Calculated properties

Task: estimate the DFT (r2SCAN) result for CdFr2I6Zn [No. 164] (on the lattice of Fr2MgZnI6).
Answer: lowest Γ-point phonon frequency excluding acoustic modes (imaginary reported as negative) 24.63 cm⁻¹, average high-frequency dielectric constant 3.885, n∞ (orientational average) 1.971 and double refraction (ne − no) 0.064

Q: What does DFT (r2SCAN) give for fergusonite LuNbO4?
A: The lowest Γ-point phonon frequency excluding acoustic modes (imaginary reported as negative) is 113.5 cm⁻¹.

Q: What does DFT (r2SCAN) give for Au2SrZn [No. 166]?
A: The lowest Γ-point phonon frequency excluding acoustic modes (imaginary reported as negative) is 68.79 cm⁻¹, the 300 K lattice-scattering resistivity in the basal plane is 9.470 μΩ-cm, the phonon-limited resistivity along the c axis at 300 K is 40.36 μΩ-cm, the electron-phonon coupling strength λ is 0.404 and the electron mean free path at 300 K is 11.09 nm.

Q: What does DFT (r2SCAN) give for hexagonal FeGe?
A: The lowest Γ-point phonon frequency excluding acoustic modes (imaginary reported as negative) is 113.7 cm⁻¹.

Q: What does WC give for BaCdTe2 [No. 119]?
A: The lowest Γ-point phonon frequency excluding acoustic modes (imaginary reported as negative) is 50.90 cm⁻¹.

Task: estimate the HSE06+D3 result for S4TeZr [No. 10] (+5.4% shear strain between [100] and [010]).
Answer: lowest Γ-point phonon frequency excluding acoustic modes (imaginary reported as negative) -61.29 cm⁻¹

Task: estimate the DFT (r2SCAN) result for HfTaW2Si2 [Fmm2].
Answer: lowest Γ-point phonon frequency excluding acoustic modes (imaginary reported as negative) 90.38 cm⁻¹

Task: estimate the DFT-PBEsol result for Mg5Se3Te2 [No. 160].
Answer: lowest Γ-point phonon frequency excluding acoustic modes (imaginary reported as negative) 26.32 cm⁻¹, average high-frequency dielectric constant 5.191 and n∞ (orientational average) 2.278